First-principles data

rSCAN predicts that Ti3Si [Pm-3m] (remark: doubtful) has an average Fermi velocity of 2.221 10⁵ m/s.

r²SCAN gives V2RhGa [P4/mmm] (remark: doubtful) an average Fermi velocity of 3.244 10⁵ m/s.

DFT-LDA gives tin arsenide [P63/mmc] (remark: doubtful) an average Fermi velocity of 8.925 10⁵ m/s.

r²SCAN predicts that BaPd2Ge [R-3m] (remark: doubtful) has an average Fermi velocity of 5.878 10⁵ m/s.

HSE gives MgIr2Ga [P4/mmm] (remark: doubtful) an average Fermi velocity of 11.41 10⁵ m/s.

DFT-LDA predicts that α-VIr [Cmmm] (-1.5% uniaxial strain parallel to [100]) has an average Fermi velocity of 2.843 10⁵ m/s, a strain energy per atom of 2.878 meV per atom and a uniaxial stress σ (positive in tension) of -4.890 GPa.

GGA-PBEsol predicts that Mn2AlGe [I4mm] (+2% uniaxial strain parallel to [110]) has an average Fermi velocity of 1.967 10⁵ m/s, a strain energy per atom of 4.070 meV per atom and a uniaxial stress σ (positive in tension) of 4.978 GPa.

PBEsol+SOC gives Au2CdZn [P4/mmm] (remark: doubtful) an average Fermi velocity of 11.86 10⁵ m/s.

r²SCAN gives gallium arsenide [P63/mmc] (remark: doubtful) an average Fermi velocity of 8.111 10⁵ m/s.

GGA-PBEsol predicts that Sr2IrZn [R3m] (remark: doubtful) has an average Fermi velocity of 3.937 10⁵ m/s.

r²SCAN predicts that BaAu3 [R-3m] (remark: doubtful) has an average Fermi velocity of 7.840 10⁵ m/s.

GGA-PBEsol gives SrPtBi2 [Cmmm] (remark: doubtful) an average Fermi velocity of 4.906 10⁵ m/s.